Calculated properties

Calculations on PtPd$_{2}$NiSi$_{4}$ (P4mm, #99) (biaxial ε$_{∥}$ = -3.6%, (001) plane) with GGA-PBEsol yield a volume of 12.9 Å³ per atom.
With MEAM (force field), we obtain for NiCu$_{3}$ (Pmmm, #47) (biaxial ε$_{∥}$ = -2.4%, (001) plane) a volume of 11.3 Å³ per atom.
Calculations on MgGeAs$_{2}$ (Pna2$_{1}$, #33) with GGA-PBE yield a volume of 25.6 Å³ per atom.
With GFN1-xTB (tight binding), we obtain for Ti$_{8}$C$_{5}$ (R$\bar{3}$m, #166) (biaxial ε$_{∥}$ = -2.25%, (0001) plane) a volume of 11.6 Å³ per atom.